DFT results

| Formula | Space group | Theory | Piezoelectric stress coefficient e_33 maximized over crystal orientation [C m⁻²] | Longitudinal d_max [pC/N] | Maximum shear piezoelectric response d_shear [pC/N] | Magnitude of the piezoelectric charge constant under hydrostatic pressure [pC/N] | Maximum longitudinal piezoelectric voltage coefficient g_33* [mV m/N] | Largest squared thickness coupling factor [%] |
|---|---|---|---|---|---|---|---|---|
| yttrium oxytungstate | P2_12_12_1, orthorhombic | r²SCAN | 0.29 | 2.3 | 10.7 | 0.0 | 14.3 | 0.2 |
| copper(II) metaborate | I-42d, tetragonal | r2SCAN and HSE06 | 0.17 | 0.8 | 1.4 | 0.0 | 15.3 | 0.2 |
| In7Te10 | R32, rhombohedral | r2SCAN+rVV10 and r2SCAN | 0.07 | 3.0 | 6.2 | 0.0 | 30.2 | 0.1 |
| In5P3S3 | Pmm2, orthorhombic | r2SCAN+rVV10 and r2SCAN | 0.28 | 7.0 | 16.6 | 0.1 | 75.3 | 1.1 |